HSE06 on r2SCAN geometries predicts that an In atom (with a share of the trapped electrons; neighbours O at 2.15, 2.20 and 2.22 Å; nearest metal In at 2.85 Å; 2.95 Å from the defect) at interstitial H (charge -1; as a hydroxyl; nearest metals Ga at 2.7 Å, In at 2.8 Å, In at 2.8 Å, Zn at 2.9 Å and In at 2.9 Å) in amorphous form of InGaZnO4 (remark: such values missed their lab check, which had only other elements; a learned potential made the glass; it may ionize in a larger cell; metals trap two of the electrons, and in HSE06 such forms are almost never as stable as charge +1) has a quadrupole coupling C_Q of ¹¹⁵In of -305 MHz and a field-gradient asymmetry η of 0.59.
HSE06 on r2SCAN geometries gives an In atom (bonded to 6 O; to 5 O without the defect; 3.71 Å from the defect) at an O vacancy (charge 0; the missing O was bonded to 3 In; nearest metals In at 1.7 Å, In at 1.8 Å, In at 2.8 Å, In at 3.3 Å and In at 3.7 Å) in non-crystalline In-Zn oxide of metal composition In:Zn = 2:1 (remark: such values missed their lab check, which had only other elements; a learned potential made the glass) a quadrupole coupling C_Q of ¹¹⁵In of -231 MHz.
LAK on r2SCAN geometries predicts that an In atom (bonded to 5 O at 2.06 to 2.28 Å) in amorphous phase of In-Ga-Zn-O with 4:2:3 cation stoichiometry (undefected host, quenched structure no. 3) (remark: such values missed their lab check, which had only other elements; a learned potential made the glass) has a quadrupole coupling C_Q of ¹¹⁵In of 318 MHz.
LAK on r2SCAN geometries gives an In atom (bonded to 5 O; 3.73 Å from the defect) at an O vacancy (charge 0; the missing O was bonded to 1 Ga and 3 Zn; nearest metals Zn at 1.5 Å, Zn at 1.6 Å, Zn at 1.6 Å, Ga at 2.7 Å and In at 3.5 Å) in amorphous phase of In-Ga-Zn-O with 1:2:1 cation stoichiometry (remark: such values missed their lab check, which had only other elements; a learned potential made the glass) a quadrupole coupling C_Q of ¹¹⁵In of -117 MHz.
LAK on r2SCAN geometries predicts that an In atom (bonded to 5 O; to 6 O without the defect; 3.48 Å from the defect) at interstitial H (charge -1; as H on metal; nearest metals In at 1.8 Å, Zn at 1.9 Å, In at 2.3 Å, Ga at 2.5 Å and Zn at 3.4 Å) in amorphous phase of In-Ga-Zn-O with 5:1:3 cation stoichiometry (remark: such values missed their lab check, which had only other elements; a learned potential made the glass; usually not the lowest form at this charge) has a quadrupole coupling C_Q of ¹¹⁵In of 159 MHz.
DFT (r2SCAN) predicts that an In atom (bonded to 6 O; 2.88 Å from the defect) at interstitial H (charge +1; as a hydroxyl; nearest metals In at 2.7 Å, In at 2.7 Å, Ga at 2.8 Å, In at 2.8 Å and In at 2.9 Å) in non-crystalline In-Ga oxide of metal composition In:Ga = 1:1 (remark: such values missed their lab check, which had only other elements; a learned potential made the glass; includes a lasting rearrangement of the glass) has a quadrupole coupling C_Q of ¹¹⁵In of -176 MHz and a field-gradient asymmetry η of 0.31.
HSE06 on r2SCAN geometries gives an In atom (bonded to 5 O at 2.04 to 2.19 Å) in amorphous phase of In-Ga-Zn-O with 2:2:1 cation stoichiometry (undefected host, quenched structure no. 6) (remark: such values missed their lab check, which had only other elements; a learned potential made the glass; the sign means little, as η is near 1) a quadrupole coupling C_Q of ¹¹⁵In of -239 MHz.
DFT (r2SCAN) predicts that an In atom (bonded to 5 O; 2.61 Å from the defect) at interstitial H (charge -1; as a hydroxyl; nearest metals Zn at 2.5 Å, Zn at 2.6 Å, In at 2.6 Å, In at 2.8 Å and Ga at 2.8 Å) in amorphous phase of In-Ga-Zn-O with 2:1:1 cation stoichiometry (remark: such values missed their lab check, which had only other elements; a learned potential made the glass; metals trap two of the electrons, and in HSE06 such forms are almost never as stable as charge +1; includes a lasting rearrangement of the glass) has a quadrupole coupling C_Q of ¹¹⁵In of -147 MHz and a field-gradient asymmetry η of 0.05.
DFT (r2SCAN) predicts that an In atom (bonded to 6 O; 2.60 Å from the defect) at interstitial H (charge -1; as a hydroxyl; nearest metals Zn at 2.5 Å, In at 2.6 Å, In at 2.7 Å, In at 3.4 Å and In at 3.6 Å) in amorphous phase of In-Ga-Zn-O with 10:1:1 cation stoichiometry (remark: such values missed their lab check, which had only other elements; a learned potential made the glass; it may ionize in a larger cell; metals trap two of the electrons, and in HSE06 such forms are almost never as stable as charge +1; includes a lasting rearrangement of the glass) has a quadrupole coupling C_Q of ¹¹⁵In of -148 MHz and a field-gradient asymmetry η of 0.87.
HSE06 on r2SCAN geometries predicts that an In atom (bonded to 4 O; to 5 O without the defect; 3.82 Å from the defect) at an O vacancy holding one H (charge -1; as H on metal; the missing O was bonded to 1 Ga and 2 Zn; nearest metals Ga at 1.5 Å, Zn at 1.7 Å, Zn at 1.8 Å, Zn at 2.7 Å and Ga at 3.3 Å) in amorphous phase of In-Ga-Zn-O with 1:3:6 cation stoichiometry (remark: such values missed their lab check, which had only other elements; a learned potential made the glass; metals trap two of the electrons, and in HSE06 such forms are almost never as stable as charge +1) has a quadrupole coupling C_Q of ¹¹⁵In of -299 MHz.
HSE06 on r2SCAN geometries gives an In atom (bonded to 5 O; 2.50 Å from the defect) at interstitial H (charge +1; as a hydroxyl; nearest metals In at 2.5 Å, In at 2.7 Å, In at 2.7 Å, Ga at 2.8 Å and Ga at 2.9 Å) in non-crystalline In-Ga oxide of metal composition In:Ga = 3:1 (remark: such values missed their lab check, which had only other elements; a learned potential made the glass; includes a lasting rearrangement of the glass) a quadrupole coupling C_Q of ¹¹⁵In of -287 MHz.
DFT (r2SCAN) gives an In atom (bonded to 5 O; to 6 O without the defect; 2.20 Å from the defect) at an O vacancy (charge 0; the missing O was bonded to 2 In and 1 Zn; nearest metals In at 1.7 Å, Zn at 2.0 Å, In at 2.2 Å, In at 3.1 Å and Zn at 3.8 Å) in non-crystalline In-Zn oxide of metal composition In:Zn = 1:1 (remark: such values missed their lab check, which had only other elements; a learned potential made the glass) a quadrupole coupling C_Q of ¹¹⁵In of 257 MHz and a field-gradient asymmetry η of 0.07.
DFT (r2SCAN) predicts that an In atom (neighbours O at 2.01, 2.04, 2.12 and 2.31 Å; nearest metal Zn at 3.07 Å; 2.22 Å from the defect) at an O vacancy (charge +2; the missing O was bonded to 2 In and 1 Ga; nearest metals In at 2.2 Å, Ga at 2.5 Å, Zn at 3.2 Å, Zn at 3.3 Å and In at 3.3 Å) in amorphous In-Ga-Zn oxide (In:Ga:Zn = 5:1:6) (remark: such values missed their lab check, which had only other elements; a learned potential made the glass; includes a lasting rearrangement of the glass) has a quadrupole coupling C_Q of ¹¹⁵In of 492 MHz and a field-gradient asymmetry η of 0.69.
LAK on r2SCAN geometries predicts that an In atom (bonded to 5 O at 2.09 to 2.21 Å) in amorphous phase of In-Ga-Zn-O with 3:1:1 cation stoichiometry (undefected host, quenched structure no. 4) (remark: such values missed their lab check, which had only other elements; a learned potential made the glass) has a quadrupole coupling C_Q of ¹¹⁵In of 229 MHz.
r2SCAN with semicore states predicts that an In atom (bonded to 6 O at 2.02 to 2.62 Å) in non-crystalline In-Ga oxide of metal composition In:Ga = 2:1 (undefected host, quenched structure no. 2) (remark: such values missed their lab check, which had only other elements; a learned potential made the glass) has a quadrupole coupling C_Q of ¹¹⁵In of 275 MHz.
HSE06 on r2SCAN geometries predicts that an In atom (bonded to 6 O; 3.32 Å from the defect) at an O vacancy holding one H (charge -1; as H on metal; the missing O was bonded to 3 In and 1 Ga; nearest metals In at 1.6 Å, In at 1.7 Å, In at 2.5 Å, In at 3.3 Å and In at 3.4 Å) in amorphous phase of In-Ga-Zn-O with 4:1:1 cation stoichiometry (remark: such values missed their lab check, which had only other elements; a learned potential made the glass; it may ionize in a larger cell; metals trap two of the electrons, and in HSE06 such forms are almost never as stable as charge +1) has a quadrupole coupling C_Q of ¹¹⁵In of 288 MHz.